formula, space group, case, method, result
BeCd4Zn3Te8, Pm, -2% biaxial strain in the (100) plane, DFT (LDA), mean electron effective mass 0.10 m_e
TaCr₃CN₃, P3m1, -, DFT-PBE, density of states within about 0.2 eV of the Fermi level 0.415 states/eV per atom
Ca2MgH4As2O10, P-1, -, DFT-PBEsol, formation energy -2.0 eV/atom
Al₂BN₃, -, nanosheet, DFT (r2SCAN), lowest optical phonon at the zone centre (negative if imaginary) 201.2 cm⁻¹